DFT results

tetragonal SrAuGa3 (I4mm, #107) by LDA → mean density of states in a window of roughly ±0.2 eV centred on EF 0.336 states/eV per atom
rhombohedral InGeSb (R-3m, #166) by r2SCAN → mean density of states in a window of roughly ±0.2 eV centred on EF 0.135 states/eV per atom
tetragonal BaMnGa2Ge (P4/mmm, #123), (100)-plane biaxial strain: +1.2% by r2SCAN → mean density of states in a window of roughly ±0.2 eV centred on EF 0.410 states/eV per atom, total energy per atom referenced to zero strain 3.931 meV/atom, mean in-plane stress σ∥ (positive = tensile) 2.431 GPa
orthorhombic Ti2Pd2LiAg (Amm2, #38) by r2SCAN+D3(BJ)-ATM → mean density of states in a window of roughly ±0.2 eV centred on EF 0.535 states/eV per atom
In2HgTe2 (P21/m) by r2SCAN → mean density of states in a window of roughly ±0.2 eV centred on EF 0.352 states/eV per atom, Voigt–Reuss–Hill shear modulus 6.43 GPa, VRH-averaged elastic modulus E 18.13 GPa, ν (Hill average) 0.409, longitudinal acoustic velocity (polycrystalline average) 2.391 km s⁻¹, polycrystalline shear wave velocity 0.938 km s⁻¹
hexagonal CuHfSn (P6_3mc, #186), in the unit cell of CuTiSn by HISS → mean density of states in a window of roughly ±0.2 eV centred on EF 0.256 states/eV per atom
cubic ZrFeRhGa (F-43m, #216), (001)-plane biaxial strain: -0.75% by BLYP → mean density of states in a window of roughly ±0.2 eV centred on EF 0.202 states/eV per atom, mean carrier speed at the Fermi energy 2.604 10⁵ m/s, total energy per atom referenced to zero strain 1.559 meV/atom, mean in-plane stress σ∥ (positive = tensile) -1.963 GPa
CoB (Pnma), -1.5% biaxial strain in the (010) plane by TM → mean density of states in a window of roughly ±0.2 eV centred on EF 0.183 states/eV per atom, total energy per atom referenced to zero strain 5.858 meV/atom, mean in-plane stress σ∥ (positive = tensile) -8.461 GPa
monoclinic Ba2Fe2Rh2SbAs3 (C2, #5) by MS-B86bl → mean density of states in a window of roughly ±0.2 eV centred on EF 0.492 states/eV per atom
tetragonal ZrTaIr6 (P4/mmm, #123) by r2SCAN → mean density of states in a window of roughly ±0.2 eV centred on EF 0.443 states/eV per atom
SrPd2In (R-3m) by WC → mean density of states in a window of roughly ±0.2 eV centred on EF 0.497 states/eV per atom, mean carrier speed at the Fermi energy 6.752 10⁵ m/s
tetragonal V5Al (P4/mmm, #123) by EV93 → mean density of states in a window of roughly ±0.2 eV centred on EF 1.017 states/eV per atom
cubic Zn3Y (Pm-3m, #221) by rev-vdW-DF2 → mean density of states in a window of roughly ±0.2 eV centred on EF 0.816 states/eV per atom, mean carrier speed at the Fermi energy 4.969 10⁵ m/s
Pt4Pd3Al (I4/mmm) by PBEsol → mean density of states in a window of roughly ±0.2 eV centred on EF 1.099 states/eV per atom, Voigt–Reuss–Hill shear modulus 74.43 GPa, VRH-averaged elastic modulus E 202.3 GPa, elastic stiffness constant C11 303.3 GPa, elastic stiffness constant C12 221.9 GPa, elastic stiffness constant C13 199.6 GPa
tetragonal B5N4Sb (I-4m2, #119) by SCAN → mean density of states in a window of roughly ±0.2 eV centred on EF 0.113 states/eV per atom
TaZrN2 (Pmc21) by optB88-vdW → mean density of states in a window of roughly ±0.2 eV centred on EF 0.355 states/eV per atom
orthorhombic ScMo2B4 (Immm, #71) by BEEF-vdW → mean density of states in a window of roughly ±0.2 eV centred on EF 0.250 states/eV per atom
rhombohedral LaCuZn2 (R3m, #160), in the unit cell of LaPtZn2 by PBEsol → mean density of states in a window of roughly ±0.2 eV centred on EF 0.746 states/eV per atom, mean carrier speed at the Fermi energy 3.560 10⁵ m/s, orientationally averaged unscreened plasma frequency 4.106 eV, free-carrier plasma energy in the ab plane 4.658 eV, intraband plasma frequency ωp (E ∥ c) 2.679 eV, directionally averaged resistivity–mean free path product 15.02 10⁻¹⁶ Ω m²
rhombohedral In4AlAs3Sb2 (R3m, #160) by r2SCAN → mean density of states in a window of roughly ±0.2 eV centred on EF 0.030 states/eV per atom
tetragonal Ag3Pd (I4/mmm, #139) by r2SCAN → mean density of states in a window of roughly ±0.2 eV centred on EF 0.261 states/eV per atom, mean carrier speed at the Fermi energy 11.21 10⁵ m/s
tetragonal Y3Mg2In (P4/mmm, #123) by HSE06 → mean density of states in a window of roughly ±0.2 eV centred on EF 0.674 states/eV per atom
trigonal Ni2CuAl2 (P3m1, #156) by HSE06 → mean density of states in a window of roughly ±0.2 eV centred on EF 0.413 states/eV per atom
Si3CSn2 (Imm2), +0.75% biaxial strain in the (100) plane by SCAN → mean density of states in a window of roughly ±0.2 eV centred on EF 0.138 states/eV per atom
rhombohedral SnGe2Pb5 (R3m, #160) by r2SCAN → mean density of states in a window of roughly ±0.2 eV centred on EF 0.210 states/eV per atom
tetragonal VMoN (P4/nmm, #129) by WC → mean density of states in a window of roughly ±0.2 eV centred on EF 0.602 states/eV per atom
rhombohedral Ti6GaN (R-3, #148) by HSE06 → mean density of states in a window of roughly ±0.2 eV centred on EF 0.540 states/eV per atom
Y2LuInO (P4/mmm) by mBEEF → mean density of states in a window of roughly ±0.2 eV centred on EF 0.640 states/eV per atom
cubic ScAu2Zn (Fm-3m, #225) by HISS → mean density of states in a window of roughly ±0.2 eV centred on EF 0.379 states/eV per atom, mean carrier speed at the Fermi energy 9.337 10⁵ m/s
tetragonal Mn2PtGe (P4/mmm, #123) by r2SCAN → mean density of states in a window of roughly ±0.2 eV centred on EF 0.514 states/eV per atom, mean carrier speed at the Fermi energy 4.999 10⁵ m/s, electron spin polarization in an energy window around EF 13.19 %, largest single-site spin moment (m_max) 3.986 μ_B
LaZrN2 (R-3m), on the lattice of YZrN2 by rev-vdW-DF2 → mean density of states in a window of roughly ±0.2 eV centred on EF 0.227 states/eV per atom, mean carrier speed at the Fermi energy 8.321 10⁵ m/s
trigonal TaWMo4 (P-3m1, #164) by r2SCAN → mean density of states in a window of roughly ±0.2 eV centred on EF 0.433 states/eV per atom, orientationally averaged unscreened plasma frequency 7.377 eV, free-carrier plasma energy in the ab plane 7.266 eV, intraband plasma frequency ωp (E ∥ c) 7.592 eV, directionally averaged resistivity–mean free path product 8.216 10⁻¹⁶ Ω m², resistivity–mean free path product in the basal plane 8.449 10⁻¹⁶ Ω m²
Co7Al (Fm-3m), -1.5% uniaxial strain along [001] by PBEsol+SOC → mean density of states in a window of roughly ±0.2 eV centred on EF 1.396 states/eV per atom, largest single-site spin moment (m_max) 1.572 μ_B, maximum on-site orbital magnetic moment (absolute value) 0.082 μ_B